At the r2SCAN + a Boltzmann size-effect model level, hexagonal NbSi2 ((10-10) top surface, current along [-12-10], single crystal with fully diffuse surfaces) (remark: not checked against measurements; its bulk resistivity comes from a calculation that missed its lab check) shows a line resistivity at 295 K (5 nm CD, aspect ratio 1) of 70.4 uOhm cm, a line resistivity at 295 K (10 nm CD, aspect ratio 1) of 55.3 uOhm cm and a line resistivity at 295 K (20 nm CD, aspect ratio 1) of 47.4 uOhm cm.

At the r2SCAN + a Boltzmann size-effect model level, ThCr2Si2-type ScCo2Si2 ((110) top surface, current along [1-10], single crystal with fully diffuse surfaces) (remark: not checked against measurements; its bulk resistivity comes from a calculation that missed its lab check) shows a line resistivity at 295 K (5 nm CD, aspect ratio 1) of 56.8 uOhm cm, a line resistivity at 295 K (10 nm CD, aspect ratio 1) of 37.5 uOhm cm and a line resistivity at 295 K (20 nm CD, aspect ratio 1) of 27.7 uOhm cm.

According to r2SCAN + a Boltzmann size-effect model, C14 Laves phase Mg2Cu3Si ((10-11) top surface, current along [-12-10], single crystal with fully diffuse surfaces) (remark: not checked against measurements; its bulk resistivity comes from a calculation that missed its lab check) has a line resistivity at 295 K (5 nm CD, aspect ratio 1) of 33.9 uOhm cm, a line resistivity at 295 K (10 nm CD, aspect ratio 1) of 23.4 uOhm cm and a line resistivity at 295 K (20 nm CD, aspect ratio 1) of 17.4 uOhm cm.

At the r2SCAN + a Boltzmann size-effect model level, cubic Laves phase Al2La (space group Fd-3m) ((110) top surface, current along [1-10], single crystal with fully diffuse surfaces) (remark: not checked against measurements; its bulk resistivity comes from a calculation that missed its lab check) shows a line resistivity at 295 K (5 nm CD, aspect ratio 1) of 83.9 uOhm cm, a line resistivity at 295 K (10 nm CD, aspect ratio 1) of 67.1 uOhm cm and a line resistivity at 295 K (20 nm CD, aspect ratio 1) of 58.9 uOhm cm.

According to r2SCAN + a Boltzmann size-effect model, L21 AgAuZn2 (averaged over orientations, single crystal with fully diffuse surfaces) (remark: not checked against measurements; its bulk resistivity comes from a calculation that missed its lab check) has a line resistivity at 295 K (5 nm CD, aspect ratio 1) of 23.0 uOhm cm, a line resistivity at 295 K (10 nm CD, aspect ratio 1) of 14.7 uOhm cm, a line resistivity at 295 K (20 nm CD, aspect ratio 1) of 10.5 uOhm cm and a line resistivity at 295 K (50 nm CD, aspect ratio 1) of 7.97 uOhm cm.

At the r2SCAN + a Boltzmann size-effect model level, AuCu3-type YIn3 ((111) top surface, current along [10-1], single crystal with fully diffuse surfaces) (remark: not checked against measurements; its bulk resistivity comes from a calculation that missed its lab check) shows a line resistivity at 295 K (5 nm CD, aspect ratio 1) of 33.1 uOhm cm, a line resistivity at 295 K (10 nm CD, aspect ratio 1) of 23.4 uOhm cm and a line resistivity at 295 K (20 nm CD, aspect ratio 1) of 18.3 uOhm cm.

At the r2SCAN + a Boltzmann size-effect model level, Ta2Si (space group I4/mcm) ((101) top surface, current along [11-1], single crystal with fully diffuse surfaces) (remark: not checked against measurements; its bulk resistivity comes from a calculation that missed its lab check) shows a line resistivity at 295 K (5 nm CD, aspect ratio 1) of 72.5 uOhm cm, a line resistivity at 295 K (10 nm CD, aspect ratio 1) of 55.6 uOhm cm and a line resistivity at 295 K (20 nm CD, aspect ratio 1) of 47.0 uOhm cm.

According to r2SCAN + a Boltzmann size-effect model, BaAg5 (space group P6/mmm, no. 191) ((10-11) top surface, current along [-12-10], single crystal with fully diffuse surfaces) (remark: not checked against measurements; its bulk resistivity comes from a calculation that missed its lab check) has a line resistivity at 295 K (5 nm CD, aspect ratio 1) of 79.0 uOhm cm, a line resistivity at 295 K (10 nm CD, aspect ratio 1) of 59.5 uOhm cm and a line resistivity at 295 K (20 nm CD, aspect ratio 1) of 48.8 uOhm cm.

At the r2SCAN + a Boltzmann size-effect model level, SrNi2Ge (space group P6_3/mmc, no. 194) ((11-20) top surface, current along [1-100], single crystal with fully diffuse surfaces) (remark: not checked against measurements; its bulk resistivity comes from a calculation that missed its lab check) shows a line resistivity at 295 K (5 nm CD, aspect ratio 1) of 16.9 uOhm cm, a line resistivity at 295 K (10 nm CD, aspect ratio 1) of 12.5 uOhm cm and a line resistivity at 295 K (20 nm CD, aspect ratio 1) of 10.1 uOhm cm.

At the r2SCAN + a Boltzmann size-effect model level, ε-CoSi ((001) top surface, current along [100], single crystal with fully diffuse surfaces) (remark: not checked against measurements; its bulk resistivity comes from a calculation that missed its lab check; leaves out conduction by topological surface states) shows a line resistivity at 295 K (5 nm CD, aspect ratio 1) of 361 uOhm cm, a line resistivity at 295 K (10 nm CD, aspect ratio 1) of 234 uOhm cm and a line resistivity at 295 K (20 nm CD, aspect ratio 1) of 160 uOhm cm.

According to r2SCAN + a Boltzmann size-effect model, Li2PtGa (space group F-43m, no. 216) ((111) top surface, current along [10-1], single crystal with fully diffuse surfaces) (remark: not checked against measurements; its bulk resistivity comes from a calculation that missed its lab check) has a line resistivity at 295 K (5 nm CD, aspect ratio 1) of 24.7 uOhm cm, a line resistivity at 295 K (10 nm CD, aspect ratio 1) of 16.6 uOhm cm and a line resistivity at 295 K (20 nm CD, aspect ratio 1) of 12.4 uOhm cm.

At the PBEsol + a Boltzmann size-effect model level, L12 PdCu3 (averaged over orientations, single crystal with fully diffuse surfaces) (remark: not checked against measurements; its bulk resistivity comes from a calculation that missed its lab check) shows a line resistivity at 295 K (5 nm CD, aspect ratio 1) of 18.7 uOhm cm, a line resistivity at 295 K (10 nm CD, aspect ratio 1) of 10.8 uOhm cm, a line resistivity at 295 K (20 nm CD, aspect ratio 1) of 6.70 uOhm cm and a line resistivity at 295 K (50 nm CD, aspect ratio 1) of 4.20 uOhm cm.

According to r2SCAN + a Boltzmann size-effect model, 211 MAX phase Ti2AlC ((0001) top surface, current along [11-20], single crystal with fully diffuse surfaces) (remark: not checked against measurements; its bulk resistivity comes from a calculation that missed its lab check) has a line resistivity at 295 K (5 nm CD, aspect ratio 1) of 28.2 uOhm cm, a line resistivity at 295 K (10 nm CD, aspect ratio 1) of 18.0 uOhm cm and a line resistivity at 295 K (20 nm CD, aspect ratio 1) of 12.8 uOhm cm.

According to r2SCAN+SOC + a Boltzmann size-effect model, MoNi3 (space group Pmmn, no. 59) (averaged over orientations, single crystal with fully diffuse surfaces, with the a axis shorter than b) (remark: not checked against measurements; its bulk resistivity comes from a calculation that missed its lab check) has a line resistivity at 295 K (5 nm CD, aspect ratio 1) of 83.5 uOhm cm, a line resistivity at 295 K (10 nm CD, aspect ratio 1) of 60.5 uOhm cm, a line resistivity at 295 K (20 nm CD, aspect ratio 1) of 49.2 uOhm cm and a line resistivity at 295 K (50 nm CD, aspect ratio 1) of 42.8 uOhm cm.

According to r2SCAN + a Boltzmann size-effect model, hexagonal Ti5Si3 ((11-20) top surface, current along [0001], single crystal with fully diffuse surfaces) (remark: not checked against measurements; its bulk resistivity comes from a calculation that missed its lab check) has a line resistivity at 295 K (5 nm CD, aspect ratio 1) of 43.0 uOhm cm, a line resistivity at 295 K (10 nm CD, aspect ratio 1) of 36.8 uOhm cm and a line resistivity at 295 K (20 nm CD, aspect ratio 1) of 33.5 uOhm cm.

According to r2SCAN + a Boltzmann size-effect model, B19 MoIr ((010) top surface, current along [100], single crystal with fully diffuse surfaces) (remark: not checked against measurements; its bulk resistivity comes from a calculation that missed its lab check; the phonons aren't converged) has a line resistivity at 295 K (5 nm CD, aspect ratio 1) of 22.5 uOhm cm, a line resistivity at 295 K (10 nm CD, aspect ratio 1) of 17.1 uOhm cm and a line resistivity at 295 K (20 nm CD, aspect ratio 1) of 14.1 uOhm cm.

At the r2SCAN + a Boltzmann size-effect model level, L12 ScIr3 ((111) top surface, current in that plane and perpendicular to [10-1], single crystal with fully diffuse surfaces) (remark: not checked against measurements; its bulk resistivity comes from a calculation that missed its lab check) shows a line resistivity at 295 K (5 nm CD, aspect ratio 1) of 34.3 uOhm cm, a line resistivity at 295 K (10 nm CD, aspect ratio 1) of 27.6 uOhm cm and a line resistivity at 295 K (20 nm CD, aspect ratio 1) of 24.3 uOhm cm.

At the r2SCAN + a Boltzmann size-effect model level, Re2C (space group P6_3/mmc, no. 194) ((11-20) top surface, current in that plane and perpendicular to [1-100], single crystal with fully diffuse surfaces) (remark: not checked against measurements; its bulk resistivity comes from a calculation that missed its lab check) shows a line resistivity at 295 K (5 nm CD, aspect ratio 1) of 9.65 uOhm cm, a line resistivity at 295 K (10 nm CD, aspect ratio 1) of 7.09 uOhm cm and a line resistivity at 295 K (20 nm CD, aspect ratio 1) of 5.72 uOhm cm.

According to r2SCAN + a Boltzmann size-effect model, V3B4 (space group Immm, no. 71) ((101) top surface, current along [010], single crystal with fully diffuse surfaces) (remark: not checked against measurements; its bulk resistivity comes from a calculation that missed its lab check) has a line resistivity at 295 K (5 nm CD, aspect ratio 1) of 32.4 uOhm cm, a line resistivity at 295 K (10 nm CD, aspect ratio 1) of 21.7 uOhm cm and a line resistivity at 295 K (20 nm CD, aspect ratio 1) of 16.2 uOhm cm.

At the r2SCAN + a Boltzmann size-effect model level, W2CoB2 (space group Immm, no. 71) ((010) top surface, current along [100], single crystal with fully diffuse surfaces) (remark: not checked against measurements; its bulk resistivity comes from a calculation that missed its lab check) shows a line resistivity at 295 K (5 nm CD, aspect ratio 1) of 38.4 uOhm cm, a line resistivity at 295 K (10 nm CD, aspect ratio 1) of 27.9 uOhm cm and a line resistivity at 295 K (20 nm CD, aspect ratio 1) of 22.7 uOhm cm.

At the r2SCAN + a Boltzmann size-effect model level, YNi2Si2 (space group I4/mmm, no. 139) ((111) top surface, current in that plane and perpendicular to [1-10], single crystal with fully diffuse surfaces) (remark: not checked against measurements; its bulk resistivity comes from a calculation that missed its lab check) shows a line resistivity at 295 K (5 nm CD, aspect ratio 1) of 26.9 uOhm cm, a line resistivity at 295 K (10 nm CD, aspect ratio 1) of 19.5 uOhm cm and a line resistivity at 295 K (20 nm CD, aspect ratio 1) of 15.9 uOhm cm.

According to r2SCAN + a Boltzmann size-effect model, Pd2In3 (space group P-3m1, no. 164) ((10-11) top surface, current in that plane and perpendicular to [-12-10], single crystal with fully diffuse surfaces) (remark: not checked against measurements; its bulk resistivity comes from a calculation that missed its lab check) has a line resistivity at 295 K (5 nm CD, aspect ratio 1) of 49.6 uOhm cm, a line resistivity at 295 K (10 nm CD, aspect ratio 1) of 29.7 uOhm cm and a line resistivity at 295 K (20 nm CD, aspect ratio 1) of 19.6 uOhm cm.

According to r2SCAN + a Boltzmann size-effect model, ZrGa2-type Al2Ti ((100) top surface, current along [001], single crystal with fully diffuse surfaces, with the a axis shorter than b) (remark: not checked against measurements; its bulk resistivity comes from a calculation that missed its lab check) has a line resistivity at 295 K (5 nm CD, aspect ratio 1) of 66.2 uOhm cm, a line resistivity at 295 K (10 nm CD, aspect ratio 1) of 44.6 uOhm cm and a line resistivity at 295 K (20 nm CD, aspect ratio 1) of 33.2 uOhm cm.

According to RPBE + a Boltzmann size-effect model, Heusler Pd2ScAl (space group Fm-3m) (averaged over orientations, single crystal with fully diffuse surfaces) (remark: not checked against measurements; its bulk resistivity comes from a calculation that missed its lab check; the lattice has imaginary phonons at 295 K in one or more functionals) has a line resistivity at 295 K (5 nm CD, aspect ratio 1) of 42.6 uOhm cm, a line resistivity at 295 K (10 nm CD, aspect ratio 1) of 31.6 uOhm cm, a line resistivity at 295 K (20 nm CD, aspect ratio 1) of 26.3 uOhm cm and a line resistivity at 295 K (50 nm CD, aspect ratio 1) of 23.3 uOhm cm.